When scandium tantalum niobium oxide (Sc<sub>2</sub>TaNbO<sub>8</sub>) in P2 (-2.4% strain applied along the [100] axis) is calculated with GGA-PBEsol, the harmonic mean of the directional hole effective masses is 1.387 m_e, the strain energy is 3.270 meV atom⁻¹ and the axial stress under uniaxial loading (tensile positive) is -3.525 GPa.
When tungsten molybdenum selenide (WMoSe<sub>4</sub>) in P-6m2 (+2.4% biaxial strain parallel to (0001), zero out-of-plane strain) is calculated with GLLB-SC, the harmonic mean of the directional hole effective masses is 0.828 m_e.